Simulation summary

formula & space group & method & remark & harmonic mean of the directional hole effective masses [mₑ] \\
\hline
La3LuAl4O12 & Im-3m & r²SCAN & doubtful & 0.870 \\
Li$_2$RaGeSe$_4$ & I$\bar{4}$2m & GGA-PBEsol & - & 0.748 \\